Compound  Symmetry  Method  Atomic volume [A^3/atom]
Ta8Os  R-3  r²SCAN  17.5
NdYTe2 (neodymium yttrium telluride)  R3m  r2SCAN+rVV10  30.4